low-density non-crystalline InGaZnO$_{4}$ (mass density 4.75 g/cm³), Ga atom (bonded to 4 O at 1.84 to 1.85 Å), defect-free, quenched sample 1; r2SCAN with semicore states (remark: such values missed their lab check; a learned potential made the glass); NQCC C_Q for Ga-71 -7.8 MHz